* TiV2W in Immm: DFT-r2SCAN maximum first-shell Ti–neighbour separation r_max 3.098 Å
* Ti2Pd2GaSb in Ama2, at 2.5 GPa: DFT-r2SCAN maximum first-shell Ti–neighbour separation r_max 3.087 Å, ΔV/V0 -1.763 %
* Hf3TiN2 in Amm2, +0.5% biaxial strain in the (001) plane: DFT-r2SCAN maximum first-shell Ti–neighbour separation r_max 2.116 Å, out-of-plane strain normal to (001) -0.289 %
* TiCo5 in Cm, -0.75% biaxial strain in the (010) plane: DFT-PBEsol maximum first-shell Ti–neighbour separation r_max 2.564 Å, out-of-plane strain normal to (010) 0.925 %
* K2Ti4O9 in C2/m, at 12 GPa: DFT-HSE06 maximum first-shell Ti–neighbour separation r_max 2.199 Å, ΔV/V0 -11.88 %
* Ba3ZrTi2O9 in Amm2, -0.5% biaxial strain in the (001) plane: DFT-PBEsol maximum first-shell Ti–neighbour separation r_max 2.038 Å, out-of-plane strain normal to (001) 0.371 %
* Ti3MoSi4 in Pm, -1.5% biaxial strain in the (001) plane: DFT-r2SCAN maximum first-shell Ti–neighbour separation r_max 2.755 Å, out-of-plane strain normal to (001) 1.477 %
* TiNi3 in Pmmn, at 10 GPa: DFT-r2SCAN maximum first-shell Ti–neighbour separation r_max 2.546 Å, ΔV/V0 -4.284 %